Within r²SCAN+rVV10//rev-vdW-DF2, the reaction Ru(acac)3* → Ru(acac)2* + acac* on Ru(0001) precovered with 3.8 NH per nm² (1.59 nm² cell, acac: acetylacetonate) (remark: the same calculation in rev-vdW-DF2 missed its lab check on clean surfaces' barriers; the barrier may be too high, as the path starts above the reactants' lowest state; DFT didn't follow the whole path; the clean surface's value is doubtful) is found to have a ΔΔE_TS (covered − clean, each vs. gas phase) of 1.26 eV. The reaction N-H* + MoCl5 → N-MoCl4* + HCl (first ligand exchange) on NH2/NH-terminated β-Si3N4(0001) (6.0 NH2 nm⁻², 6.0 NH nm⁻²) (1.50 nm² surface cell) was studied in rev-vdW-DF2//r²SCAN+rVV10 (remark: r2SCAN+rVV10 missed its lab check on barriers; a lower path may exist; includes a rearrangement after desorption), where its energetic span δE, max(E_j − E_i) with state j after state i, desorption included equals 0.48 eV. the gas-phase dissociative electron attachment e⁻ + TaCl4(OtBu) → TaCl4 + OtBu⁻ was studied in r²SCAN-D4//ωB97X-D3(BJ) (remark: not checked against measurements), where its thermochemical reaction threshold ΔE(0 K) equals 2.52 eV. The reaction O-H* + MoF6 → O-MoF5* + HF at a full inhibitor layer of bis(dimethylamino)dimethylsilane (bound by SiMe2(NMe2)2 + H* → SiC4H12N* + C2H7N; 2.1 per nm²) on amorphous SiO2 with 4.1 OH per nm² (1.45 nm² cell, gas at 10 Pa) was studied in transition-state theory on HSE06-D3(BJ)//r²SCAN+rVV10 (remark: not checked against measurements; its electronic state is in doubt; one patch of a glass that a learned potential made; the slab has a lower form; with estimated vibrations), where its Arrhenius activation energy of the reaction from the adsorbed state at 400 °C equals 1.46 eV, its log10 of the rate constant from the adsorbed state in s⁻¹ at 400 °C equals 0.0, its log10 of the back-reaction rate constant in s⁻¹ at 400 °C equals 9.8 and its decadic logarithm of the reaction probability per incident molecule at 400 °C equals -12.6.